Computed values

r²SCAN gives a vacant Hf site in ferroelectric orthorhombic hafnium(IV) oxide (remark: v_Hf(-4) may not be converged; v_Hf can rearrange into a lower defect) a metastable E(3−/4−) - E_VBM of 1.10 eV.